- aqueous cleavage of the Si-O bond of Si(CH3)2-O in the ring Si(CH3)2O(SiH2O)3 (a cluster model of a low-k organosilicate) by water, 3 additional explicit water molecules, pure water, direct pathway without an adduct: PBE0-D3(BJ)/SMD//B3LYP-D4 (remark: this method missed its lab check) Gibbs free energy of association of the separated reactants into the reactant complex at 25 °C 22.3 kJ/mol, G(TS) − G(separated reactants) at 25 °C for forming Si-O, breaking Si-O and transferring 4 H 128.4 kJ/mol, Gibbs free energy of the product complex relative to the separated reactants at 25 °C 26.0 kJ/mol